First-principles data

| Compound | Case | Theory | Remark | Result |
|---|---|---|---|---|
| gas-phase reaction FeI3 → FeI2 + I | - | a collision-limit estimate on ωB97M-V//PBE0-D3(BJ) | not checked against measurements; unsure, as CCSD(T) disagrees | log₁₀ of the upper-bound high-pressure-limit rate coefficient in s⁻¹ at 200 °C 6.3; log₁₀ of the upper-bound high-pressure-limit rate coefficient in s⁻¹ at 300 °C 7.9; log₁₀ of the upper-bound high-pressure-limit rate coefficient in s⁻¹ at 400 °C 9.1 |
| gas-phase reaction In(nBu)Cl2 → InCl2 + nBu | - | a collision-limit estimate on r2SCAN-D4//PBE0-D3(BJ) | not checked against measurements | log₁₀ of the upper-bound high-pressure-limit rate coefficient in s⁻¹ at 200 °C -5.2; log₁₀ of the upper-bound high-pressure-limit rate coefficient in s⁻¹ at 300 °C -0.8; log₁₀ of the upper-bound high-pressure-limit rate coefficient in s⁻¹ at 400 °C 2.3 |
| gas-phase reaction SeMeEt → SeMe + Et | - | a collision-limit estimate on CCSD(T)//PBE0-D3(BJ) | not checked against measurements | log₁₀ of the upper-bound high-pressure-limit rate coefficient in s⁻¹ at 200 °C -9.6; log₁₀ of the upper-bound high-pressure-limit rate coefficient in s⁻¹ at 300 °C -4.6; log₁₀ of the upper-bound high-pressure-limit rate coefficient in s⁻¹ at 400 °C -1.2 |
| gas-phase reaction SeH(NiPr2) → SeH + NiPr2 | - | a collision-limit estimate on CCSD(T)//PBE0-D3(BJ) | not checked against measurements | log₁₀ of the upper-bound high-pressure-limit rate coefficient in s⁻¹ at 200 °C -2.9; log₁₀ of the upper-bound high-pressure-limit rate coefficient in s⁻¹ at 300 °C 0.8; log₁₀ of the upper-bound high-pressure-limit rate coefficient in s⁻¹ at 400 °C 3.4 |
| the gas-phase reaction MoCl5(OtBu) → MoCl5 + OtBu | - | a collision-limit estimate on ωB97M-V//PBE0-D3(BJ) | not checked against measurements; unsure, as CCSD(T) disagrees | log₁₀ of the upper-bound high-pressure-limit rate coefficient in s⁻¹ at 200 °C 0.5; log₁₀ of the upper-bound high-pressure-limit rate coefficient in s⁻¹ at 300 °C 3.9; log₁₀ of the upper-bound high-pressure-limit rate coefficient in s⁻¹ at 400 °C 6.2 |
| the gas-phase reaction La(guan)3 → La(guan)2 + guan | guan: N,N'-diisopropyl-2-dimethylamidoguanidinato | a collision-limit estimate on PBE0-D3(BJ) | not checked against measurements; the functionals disagree widely | log₁₀ of the upper-bound high-pressure-limit rate coefficient in s⁻¹ at 200 °C -28.6; log₁₀ of the upper-bound high-pressure-limit rate coefficient in s⁻¹ at 300 °C -19.6; log₁₀ of the upper-bound high-pressure-limit rate coefficient in s⁻¹ at 400 °C -13.3 |
| gas-phase reaction P(NMe2)3 → P(NMe2)2 + NMe2 | - | a collision-limit estimate on ωB97M-V//PBE0-D3(BJ) | not checked against measurements | log₁₀ of the upper-bound high-pressure-limit rate coefficient in s⁻¹ at 200 °C -11.4; log₁₀ of the upper-bound high-pressure-limit rate coefficient in s⁻¹ at 300 °C -5.8; log₁₀ of the upper-bound high-pressure-limit rate coefficient in s⁻¹ at 400 °C -1.9 |
| the gas-phase reaction InHCl2 → InCl2 + H | - | a collision-limit estimate on CCSD(T)//PBE0-D3(BJ) | not checked against measurements | log₁₀ of the upper-bound high-pressure-limit rate coefficient in s⁻¹ at 200 °C -14.8; log₁₀ of the upper-bound high-pressure-limit rate coefficient in s⁻¹ at 300 °C -9.4; log₁₀ of the upper-bound high-pressure-limit rate coefficient in s⁻¹ at 400 °C -5.5 |
| the gas-phase reaction Zr(NMe2) → Zr + NMe2 | - | a collision-limit estimate on ωB97M(2)//PBE0-D3(BJ) | not checked against measurements; a ground state's spin is unsure; spin-orbit coupling is treated only roughly | log₁₀ of the upper-bound high-pressure-limit rate coefficient in s⁻¹ at 200 °C -20.7; log₁₀ of the upper-bound high-pressure-limit rate coefficient in s⁻¹ at 300 °C -14.1; log₁₀ of the upper-bound high-pressure-limit rate coefficient in s⁻¹ at 400 °C -9.5 |
| gas-phase reaction LaEtCl2 → LaCl2 + Et | - | a collision-limit estimate on PBE0-D3(BJ) | not checked against measurements | log₁₀ of the upper-bound high-pressure-limit rate coefficient in s⁻¹ at 200 °C -10.1; log₁₀ of the upper-bound high-pressure-limit rate coefficient in s⁻¹ at 300 °C -5.0; log₁₀ of the upper-bound high-pressure-limit rate coefficient in s⁻¹ at 400 °C -1.4 |
| gas-phase reaction Ru(C6H6)(C4H6) → Ru(C4H6) + C6H6 | C4H6: butadiene | a collision-limit estimate on r2SCAN-D4//PBE0-D3(BJ) | not checked against measurements | log₁₀ of the upper-bound high-pressure-limit rate coefficient in s⁻¹ at 200 °C -14.7; log₁₀ of the upper-bound high-pressure-limit rate coefficient in s⁻¹ at 300 °C -8.9; log₁₀ of the upper-bound high-pressure-limit rate coefficient in s⁻¹ at 400 °C -4.8 |
| gas-phase reaction SiHCl3 → SiHCl2 + Cl | - | a collision-limit estimate on CCSD(T)//PBE0-D3(BJ) | not checked against measurements | log₁₀ of the upper-bound high-pressure-limit rate coefficient in s⁻¹ at 200 °C -32.9; log₁₀ of the upper-bound high-pressure-limit rate coefficient in s⁻¹ at 300 °C -24.1; log₁₀ of the upper-bound high-pressure-limit rate coefficient in s⁻¹ at 400 °C -17.9 |
| gas-phase reaction NbF4(OH) → NbF4 + OH | - | a collision-limit estimate on PBE0-D3(BJ) | not checked against measurements | log₁₀ of the upper-bound high-pressure-limit rate coefficient in s⁻¹ at 200 °C -27.0; log₁₀ of the upper-bound high-pressure-limit rate coefficient in s⁻¹ at 300 °C -19.2; log₁₀ of the upper-bound high-pressure-limit rate coefficient in s⁻¹ at 400 °C -13.7 |
| gas-phase reaction SnCl3(OCH2CF3) → SnCl3 + OCH2CF3 | - | a collision-limit estimate on ωB97M(2)//PBE0-D3(BJ) | not checked against measurements | log₁₀ of the upper-bound high-pressure-limit rate coefficient in s⁻¹ at 200 °C -15.3; log₁₀ of the upper-bound high-pressure-limit rate coefficient in s⁻¹ at 300 °C -9.1; log₁₀ of the upper-bound high-pressure-limit rate coefficient in s⁻¹ at 400 °C -4.8 |
| gas-phase reaction Co(MeCp)(cod) → Co(MeCp) + cod | cod: 1,5-cyclooctadiene | a collision-limit estimate on PBE0-D3(BJ) | not checked against measurements | log₁₀ of the upper-bound high-pressure-limit rate coefficient in s⁻¹ at 200 °C -6.2; log₁₀ of the upper-bound high-pressure-limit rate coefficient in s⁻¹ at 300 °C -1.4; log₁₀ of the upper-bound high-pressure-limit rate coefficient in s⁻¹ at 400 °C 2.0 |
| the gas-phase reaction MnCp(C2Me2)(CO)2 → MnCp(CO)2 + butyne | C2Me2: 2-butyne, butyne: 2-butyne | a collision-limit estimate on ωB97M-V//PBE0-D3(BJ) | not checked against measurements; unsure, as CCSD(T) disagrees; a ground state's spin is unsure | log₁₀ of the upper-bound high-pressure-limit rate coefficient in s⁻¹ at 200 °C 8.4; log₁₀ of the upper-bound high-pressure-limit rate coefficient in s⁻¹ at 300 °C 10.4; log₁₀ of the upper-bound high-pressure-limit rate coefficient in s⁻¹ at 400 °C 11.8 |
| the gas-phase reaction [HfH4]2 → 2 HfH4 | - | a collision-limit estimate on CCSD(T)//PBE0-D3(BJ) | not checked against measurements | log₁₀ of the upper-bound high-pressure-limit rate coefficient in s⁻¹ at 200 °C -2.1; log₁₀ of the upper-bound high-pressure-limit rate coefficient in s⁻¹ at 300 °C 1.0; log₁₀ of the upper-bound high-pressure-limit rate coefficient in s⁻¹ at 400 °C 3.2 |
| gas-phase reaction La(iPr)3 → La(iPr)2 + iPr | - | a collision-limit estimate on r2SCAN-D4//PBE0-D3(BJ) | not checked against measurements | log₁₀ of the upper-bound high-pressure-limit rate coefficient in s⁻¹ at 200 °C -5.2; log₁₀ of the upper-bound high-pressure-limit rate coefficient in s⁻¹ at 300 °C -0.8; log₁₀ of the upper-bound high-pressure-limit rate coefficient in s⁻¹ at 400 °C 2.3 |
| gas-phase reaction TiCl4(py) → TiCl4 + pyridine | py: pyridine | a collision-limit estimate on r2SCAN-D4//PBE0-D3(BJ) | not checked against measurements; at the collision or kT/h limit | log₁₀ of the upper-bound high-pressure-limit rate coefficient in s⁻¹ at 400 °C 13.1 |
| gas-phase reaction Ge(iBu)Cl3 → GeCl3 + iBu | - | a collision-limit estimate on PBE0-D3(BJ) | not checked against measurements | log₁₀ of the upper-bound high-pressure-limit rate coefficient in s⁻¹ at 200 °C -14.1; log₁₀ of the upper-bound high-pressure-limit rate coefficient in s⁻¹ at 300 °C -8.1; log₁₀ of the upper-bound high-pressure-limit rate coefficient in s⁻¹ at 400 °C -3.9 |
| the gas-phase reaction WMe6 → WMe5 + Me | - | a collision-limit estimate on CCSD(T)//PBE0-D3(BJ) | not checked against measurements | log₁₀ of the upper-bound high-pressure-limit rate coefficient in s⁻¹ at 200 °C 2.6; log₁₀ of the upper-bound high-pressure-limit rate coefficient in s⁻¹ at 300 °C 5.5; log₁₀ of the upper-bound high-pressure-limit rate coefficient in s⁻¹ at 400 °C 7.6 |
| gas-phase reaction GaMe2(SH) → GaMe2 + SH | - | a collision-limit estimate on r2SCAN-D4//PBE0-D3(BJ) | not checked against measurements | log₁₀ of the upper-bound high-pressure-limit rate coefficient in s⁻¹ at 200 °C -23.0; log₁₀ of the upper-bound high-pressure-limit rate coefficient in s⁻¹ at 300 °C -16.0; log₁₀ of the upper-bound high-pressure-limit rate coefficient in s⁻¹ at 400 °C -11.0 |
| gas-phase reaction [Cu(OiPr)]2 → 2 Cu(OiPr) | - | a collision-limit estimate on PBE0-D3(BJ) | not checked against measurements | log₁₀ of the upper-bound high-pressure-limit rate coefficient in s⁻¹ at 200 °C -4.9; log₁₀ of the upper-bound high-pressure-limit rate coefficient in s⁻¹ at 300 °C -0.7; log₁₀ of the upper-bound high-pressure-limit rate coefficient in s⁻¹ at 400 °C 2.3 |
| the gas-phase reaction Al(NMe2)(OH)2 → Al(OH)2 + NMe2 | - | a collision-limit estimate on ωB97M-V//PBE0-D3(BJ) | not checked against measurements | log₁₀ of the upper-bound high-pressure-limit rate coefficient in s⁻¹ at 200 °C -23.9; log₁₀ of the upper-bound high-pressure-limit rate coefficient in s⁻¹ at 300 °C -16.5; log₁₀ of the upper-bound high-pressure-limit rate coefficient in s⁻¹ at 400 °C -11.2 |
| gas-phase reaction GeMe(NH2)3 → GeMe(NH2)2 + NH2 | - | a collision-limit estimate on ωB97M(2)//PBE0-D3(BJ) | not checked against measurements | log₁₀ of the upper-bound high-pressure-limit rate coefficient in s⁻¹ at 200 °C -22.3; log₁₀ of the upper-bound high-pressure-limit rate coefficient in s⁻¹ at 300 °C -15.1; log₁₀ of the upper-bound high-pressure-limit rate coefficient in s⁻¹ at 400 °C -10.1 |
| gas-phase reaction AuMe(C2Me2) → AuMe + butyne | C2Me2: 2-butyne, butyne: 2-butyne | a collision-limit estimate on ωB97M-V//PBE0-D3(BJ) | not checked against measurements | log₁₀ of the upper-bound high-pressure-limit rate coefficient in s⁻¹ at 200 °C 3.8; log₁₀ of the upper-bound high-pressure-limit rate coefficient in s⁻¹ at 300 °C 6.1; log₁₀ of the upper-bound high-pressure-limit rate coefficient in s⁻¹ at 400 °C 7.6 |
| gas-phase reaction SH2 → SH + H | - | a collision-limit estimate on ωB97M(2)//PBE0-D3(BJ) | not checked against measurements | log₁₀ of the upper-bound high-pressure-limit rate coefficient in s⁻¹ at 200 °C -25.9; log₁₀ of the upper-bound high-pressure-limit rate coefficient in s⁻¹ at 300 °C -18.5; log₁₀ of the upper-bound high-pressure-limit rate coefficient in s⁻¹ at 400 °C -13.3 |
| gas-phase reaction Al(NEt2)3 → Al(NEt2)2 + NEt2 | - | a collision-limit estimate on ωB97M-V//PBE0-D3(BJ) | not checked against measurements | log₁₀ of the upper-bound high-pressure-limit rate coefficient in s⁻¹ at 200 °C -22.9; log₁₀ of the upper-bound high-pressure-limit rate coefficient in s⁻¹ at 300 °C -15.3; log₁₀ of the upper-bound high-pressure-limit rate coefficient in s⁻¹ at 400 °C -9.9 |
| gas-phase reaction TaCl5(OH2) → TaCl5 + H2O | - | a collision-limit estimate on r2SCAN-D4//PBE0-D3(BJ) | not checked against measurements | log₁₀ of the upper-bound high-pressure-limit rate coefficient in s⁻¹ at 200 °C 9.0; log₁₀ of the upper-bound high-pressure-limit rate coefficient in s⁻¹ at 300 °C 10.2; log₁₀ of the upper-bound high-pressure-limit rate coefficient in s⁻¹ at 400 °C 11.1 |
| gas-phase reaction TiCl3(OtBu) → TiCl3 + OtBu | - | a collision-limit estimate on r2SCAN-D4//PBE0-D3(BJ) | not checked against measurements | log₁₀ of the upper-bound high-pressure-limit rate coefficient in s⁻¹ at 200 °C -27.4; log₁₀ of the upper-bound high-pressure-limit rate coefficient in s⁻¹ at 300 °C -19.3; log₁₀ of the upper-bound high-pressure-limit rate coefficient in s⁻¹ at 400 °C -13.6 |
| gas-phase reaction ZrH(NMe2)3 → Zr(NMe2)3 + H | - | a collision-limit estimate on ωB97M(2)//PBE0-D3(BJ) | not checked against measurements | log₁₀ of the upper-bound high-pressure-limit rate coefficient in s⁻¹ at 200 °C -19.2; log₁₀ of the upper-bound high-pressure-limit rate coefficient in s⁻¹ at 300 °C -12.9; log₁₀ of the upper-bound high-pressure-limit rate coefficient in s⁻¹ at 400 °C -8.6 |
| gas-phase reaction TaF4I → TaF4 + I | - | a collision-limit estimate on ωB97M-V//PBE0-D3(BJ) | not checked against measurements | log₁₀ of the upper-bound high-pressure-limit rate coefficient in s⁻¹ at 200 °C -10.4; log₁₀ of the upper-bound high-pressure-limit rate coefficient in s⁻¹ at 300 °C -5.7; log₁₀ of the upper-bound high-pressure-limit rate coefficient in s⁻¹ at 400 °C -2.4 |